r²SCAN run on strontium gallium oxide (Sr₂Ga₂O₅) [C2/m] finished: lowest q = 0 optical phonon frequency ν_opt (minus sign if imaginary) = 108.3 cm^-1, lattice thermal conductivity (κ_xx + κ_yy + κ_zz)/3 at 300 K = 4.166 W/m·K, orientation-averaged phonon thermal conductivity at 300 K for isotopically pure material = 4.173 W/m·K
optPBE-vdW run on Ti-Ga-Sn compound Ti₂GaSn [I4̄m2] finished: lowest q = 0 optical phonon frequency ν_opt (minus sign if imaginary) = 121.1 cm^-1
PET-OMAD-S (machine-learned potential) run on Cu3Au-type Cu₃Pt, +2% [110] uniaxial strain finished: lowest q = 0 optical phonon frequency ν_opt (minus sign if imaginary) = 127.0 cm^-1
rVV10 run on lithium hafnium chloride (Li₂HfCl₆) [R3̄], -1% [112̄0] uniaxial strain finished: lowest q = 0 optical phonon frequency ν_opt (minus sign if imaginary) = 82.90 cm^-1
HSE06 run on Ta-Al compound TaAl [Cmcm] finished: lowest q = 0 optical phonon frequency ν_opt (minus sign if imaginary) = 59.25 cm^-1
PBEsol run on YRuZn [P-6m2] finished: lowest q = 0 optical phonon frequency ν_opt (minus sign if imaginary) = 103.4 cm^-1
r²SCAN run on thallium lead gallium bromide (TlPbGaBr₆) [P3] finished: lowest q = 0 optical phonon frequency ν_opt (minus sign if imaginary) = 17.81 cm^-1
SevenNet-0+D3(BJ) (machine-learned potential) run on InAl2As2Bi [Pm] finished: lowest q = 0 optical phonon frequency ν_opt (minus sign if imaginary) = 21.20 cm^-1
PBEsol run on lithium vanadium telluride (LiVTe₂) [P6₃/mmc], ε_biax = +1% in the (0001) plane finished: lowest q = 0 optical phonon frequency ν_opt (minus sign if imaginary) = 37.32 cm^-1
HISS+SOC run on Ruddlesden-Popper Cd₂Rb₃Cl₇ finished: lowest q = 0 optical phonon frequency ν_opt (minus sign if imaginary) = 27.57 cm^-1
r²SCAN run on FeGeN2 [P63/mmc] finished: lowest q = 0 optical phonon frequency ν_opt (minus sign if imaginary) = 73.63 cm^-1
PBEsol run on β-Si3N4 [P63/m], +3.38% shear strain between [0001] and [11-20] finished: lowest q = 0 optical phonon frequency ν_opt (minus sign if imaginary) = 174.1 cm^-1